Simulation summary

1. TlSrInF6 (Imma): r2SCAN electrons per atom (filled shells, Tl 6s) 1.9, band centre from the valence band top (filled shells, Tl 6s) -1.41 eV, electrons per atom (filled shells, Tl 6p) 0.3, band centre from the valence band top (filled shells, Tl 6p) -2.00 eV, electrons per atom (filled shells, In 5s) 0.4, band centre from the valence band top (filled shells, In 5s) -5.03 eV
2. Ce$_{3}$Pt$_{3}$Bi$_{4}$ (I$\bar{4}$3d, #220): r2SCAN+rVV10 electrons per atom (filled shells, Ce 5d) 2.3, band centre from the Fermi level (filled shells, Ce 5d) -2.36 eV, electrons per atom (filled shells, Ce 4f) 1.1, band centre from the Fermi level (filled shells, Ce 4f) -0.43 eV, electrons per atom (filled shells, Pt 5d) 9.0, band centre from the Fermi level (filled shells, Pt 5d) -3.28 eV